Compound & Space group & Case & Theory & Near-Fermi-level density of states (DOS, window half-width ≈ 0.4 eV) [states/eV per atom] \\
\hline
Nb3Rh & Pm-3n & neutral Nb vacancy, 32-atom cell & GGA-PBEsol & 0.935 \\
hexagonal Zr$_4$InAlN$_2$ & P-6m2, no. 187 & neutral Al-on-In antisite, -2% biaxial strain in the (0001) plane, 32-atom supercell & GGA-PBEsol & 0.376 \\